DFT-PBEsol run on 3C-silicon carbide (remark: doubtful: it includes the strain energy of another functional's geometry) finished: energy relative to the Cm phase = -608.6 meV atom⁻¹